Calculated properties

RhNi2Zn3 in P4/mmm, No. 123, point defect Pt(Ni), 1/8 substitution by r2SCAN → density of states within about 0.4 eV of the Fermi level 0.366 states/eV per atom
SrTa3O6 in R3m, No. 160, neutral point defect V(Ta), 50 atoms per supercell by PBEsol → density of states within about 0.4 eV of the Fermi level 0.382 states/eV per atom
Yb3Si5 in P31m, No. 157 by mBEEF → density of states within about 0.4 eV of the Fermi level 0.338 states/eV per atom
Ba2Pd4ZnAs3 in P-4m2, Cu substituting for Pd (site 2 of 3), 1 in 16 by r2SCAN → density of states within about 0.4 eV of the Fermi level 0.455 states/eV per atom
TiPt6Sn in P4/mmm, No. 123, point defect In(Sn), 1/4 substitution by PBEsol → density of states within about 0.4 eV of the Fermi level 0.422 states/eV per atom
Sc3Ru3Ge2Si in P-62m, neutral Ru vacancy, 27-atom cell by PBEsol → density of states within about 0.4 eV of the Fermi level 0.413 states/eV per atom
GaAl2N2As in P3m1, No. 156 by PBEsol → density of states within about 0.4 eV of the Fermi level 0.147 states/eV per atom
Nb4Ru4CN3 in I4mm, No. 107 by r²SCAN+SOC → density of states within about 0.4 eV of the Fermi level 0.601 states/eV per atom, energy of mixing from NbRuN and NbRuC in the P4/nmm structure 2.209 meV/atom
Au2Cu in I4/mmm, No. 139 by HSEsol → density of states within about 0.4 eV of the Fermi level 0.231 states/eV per atom
LaAu9Bi2 in C2/m, No. 12, point defect As(Bi), 1/6 substitution by PBEsol → density of states within about 0.4 eV of the Fermi level 0.411 states/eV per atom
Ti3Se5 in P-1, No. 2, point defect I(Se) (site 3 of 5), 1/20 substitution by BEEF-vdW → density of states within about 0.4 eV of the Fermi level 0.694 states/eV per atom
TiMo3Se5Te3 in P1, No. 1, neutral point defect V(Mo) (site 1 of 3), 24 atoms per supercell by rVV10 → density of states within about 0.4 eV of the Fermi level 0.713 states/eV per atom
SnPtTa4Te12 in P-1 by r²SCAN+D3(BJ) → density of states within about 0.4 eV of the Fermi level 0.510 states/eV per atom, energy of mixing from PtTa2Te6 and SnTa2Te6 in the C2/m structure 8.287 meV/atom
SmC3O6H3 in R3m, No. 160, neutral point defect Li(i), 26 atoms per supercell by PBEsol → density of states within about 0.4 eV of the Fermi level 0.492 states/eV per atom, spin polarisation near the Fermi level 100 %, net spin moment of the cell 11 μB, largest spin moment on one atom 5.302 μB
RuCuAl4 in I4/mmm, Ag substituting for Ru, 1 in 4 by LDA → density of states within about 0.4 eV of the Fermi level 0.408 states/eV per atom
Nb3Ir in Pm-3n, No. 223, point defect Mg(Ir), 1/8 substitution by HISS → density of states within about 0.4 eV of the Fermi level 0.515 states/eV per atom
Ir3InB in R-3m, No. 166, point defect Mg(In), 1/7 substitution by r2SCAN → density of states within about 0.4 eV of the Fermi level 0.380 states/eV per atom
TiAgCu4 in F-43m by MS-PBEl → density of states within about 0.4 eV of the Fermi level 0.570 states/eV per atom
La2AgBi in P4/mmm, No. 123 by r²SCAN+SOC → density of states within about 0.4 eV of the Fermi level 0.846 states/eV per atom
Ga2AlN2P in P63mc, No. 186, neutral point defect V(N) (next to 1 Al and 3 Ga), 36 atoms per supercell by PBEsol → density of states within about 0.4 eV of the Fermi level 0.129 states/eV per atom
Ti2In5 in P4/mbm, No. 127, point defect Sn(Ti), 1/8 substitution by GAM → density of states within about 0.4 eV of the Fermi level 0.638 states/eV per atom
SrAg2GaSn in I4mm, No. 107, neutral point defect Ga(Ag), 25 atoms per supercell by HSE06 → density of states within about 0.4 eV of the Fermi level 0.329 states/eV per atom
Hf3Sc3Au8 in Amm2, No. 38 by vdW-DF2 → density of states within about 0.4 eV of the Fermi level 0.693 states/eV per atom
Mo3Ni in Pm-3n, No. 223 by r²SCAN+SOC → density of states within about 0.4 eV of the Fermi level 1.052 states/eV per atom
Pt3Cu16Au2Zn3 in P1, No. 1, small pair separation by rev-vdW-DF2 → density of states within about 0.4 eV of the Fermi level 0.350 states/eV per atom
Hf8Au2SiGeC4 in Imm2 by PBEsol → density of states within about 0.4 eV of the Fermi level 0.443 states/eV per atom, energy of mixing from Hf4AuGeC2 and Hf4AuSiC2 in the P-6m2 structure 0.627 meV/atom
Fe3Ge2 in C2/m, No. 12, point defect Os(Fe), 1/18 substitution by r²SCAN+rVV10 → density of states within about 0.4 eV of the Fermi level 0.464 states/eV per atom, spin polarisation near the Fermi level -13.35 %, net spin moment of the cell 39.05 μB, largest spin moment on one atom 2.534 μB
Ti2SiN in P63/mmc, No. 194, neutral point defect N(Si), 32 atoms per supercell by r2SCAN → density of states within about 0.4 eV of the Fermi level 0.424 states/eV per atom
Cu2Al3 in P-3m1, No. 164, point defect Sc(Al) (6-fold site), 1/27 substitution by PBEsol → density of states within about 0.4 eV of the Fermi level 0.315 states/eV per atom
MoWVSnS8 in Cm, No. 8 by LDA → density of states within about 0.4 eV of the Fermi level 0.324 states/eV per atom, spin polarisation near the Fermi level 10.77 %, largest spin moment on one atom 0.699 μB
Sr2Rh4AgSn3 in P-4m2, No. 115, neutral point defect V(Sn) (4-fold site), 30 atoms per supercell by r²SCAN+SOC → density of states within about 0.4 eV of the Fermi level 0.419 states/eV per atom
Hf3Zr4N7 in R3, No. 146, neutral point defect V(Zr) (site 2 of 2), 28 atoms per supercell by HSE06 → density of states within about 0.4 eV of the Fermi level 0.201 states/eV per atom